Computed values

Compound & Space group & Functional & Result \\
\hline
monoclinic W$_{6}$OsTiBa$_{16}$O$_{40}$ & Cm & HSE & calculated band gap with SOC 1.98 eV; E$_{hull}$ (compound itself excluded from the hull) 11 meV atom⁻¹ \\
Sr12IrTa7O32 & P1 & HSE & calculated band gap with SOC 2.11 eV; E$_{hull}$ (compound itself excluded from the hull) 64 meV atom⁻¹ \\
cubic In$_{15}$VP$_{16}$ & I$\bar{4}$3m & HSE & calculated band gap with SOC 1.75 eV \\
tetragonal In$_{5}$Mg$_{10}$Cu$_{4}$LiTe$_{20}$ & I$\bar{4}$ & HSE & calculated band gap with SOC 1.72 eV \\
monoclinic SnZn$_{14}$Cd$_{6}$Mg$_{14}$Se$_{35}$ & Cm & HSEsol & calculated band gap with SOC 1.40 eV; calculated density 4.58 g cm⁻³; E$_{hull}$ (compound itself excluded from the hull) 40 meV atom⁻¹ \\
triclinic V$_{8}$BaO$_{21}$ & P$\bar{1}$ & HSE & calculated band gap with SOC 2.41 eV \\
Al23SnB8N32 & P1 & HSE & calculated band gap with SOC 2.02 eV \\
rhombohedral Sr$_{3}$Ca$_{4}$Zn$_{8}$OsC$_{16}$O$_{48}$ & R$\bar{3}$ & HSE & calculated band gap with SOC 2.65 eV \\
monoclinic La$_{2}$Ba$_{9}$S$_{12}$ & C2/m & HSE & calculated band gap with SOC 3.12 eV \\
orthorhombic Cu$_{3}$Y$_{8}$LiP$_{4}$O$_{8}$ & Aem2 & HSE & calculated band gap with SOC 1.00 eV \\
tetragonal Ta$_{2}$InBa$_{4}$TlO$_{12}$ & P4/m & HSE & calculated band gap with SOC 3.85 eV \\
Ga24TaB7N32 & P1 & HSE & calculated band gap with SOC 1.74 eV; calculated density 5.86 g cm⁻³; E$_{hull}$ (compound itself excluded from the hull) 241 meV atom⁻¹ \\